DFT results

- 2H-gallium arsenide: the RPA on a reaction (on r2SCAN's orbitals) energy to give off solid As by the RPA 0.86 eV per As atom
- chalcopyrite MgSnAs2 (I-42d): the RPA on a reaction (on r2SCAN's orbitals, with some energies from r2SCAN) (remark: with the correction of another form of a product) energy to give off solid As by the RPA 0.26 eV per As atom